Calculated properties

## Ta4Ti3VFe4 (P2/m)
r²SCAN results
remark: doubtful
computed band gap: 0.0 eV

## tetragonal V₄MoPt₅ (P4/mmm)
HSE12 results
computed band gap: 0.0 eV

## orthorhombic BaMg₂Bi₂ (Fmmm)
HSEsol results
computed band gap: 0.6 eV

## cubic Fr₂NaInF₆ (Fm-3m)
GGA-PBEsol results
computed band gap: 5.1 eV

## rhombohedral CdHgS₂ (R-3m)
HSEsol results
computed band gap: 1.5 eV

## hexagonal Pd₃In (P6₃/mmc), (0001) slab, 9.1-Å-thick slab
r²SCAN+SOC results
computed band gap: 0.0 eV

## KIrF6, (11-20) film, about 8 Å thick (on the ordered crystal's own axes), with Cl for the outermost F
HSE results
computed band gap: 1.4 eV

## Si (C2/m), (001) surface, 12.5 Å film, hydrogen-capped
HISS results
computed band gap: 1.5 eV
expt.: bulk Si (cubic, Fd-3m): band gap 1.12 eV (298 K)

## La₂AgCu, (110) film, film thickness ~8 Å
HSE results
computed band gap: 0.0 eV

## cubic ZrCu₂Ga (Fm-3m), (110) slab, 8.7-Å-thick slab
r²SCAN+SOC results
computed band gap: 0.0 eV

## hexagonal CsRbLa₂O₄ (P-6m2), (11-20) slab, 7.4-Å-thick slab
r²SCAN results
computed band gap: 2.3 eV

## CsCaHCl2 (P4/mmm)
HSE results
computed band gap: 4.7 eV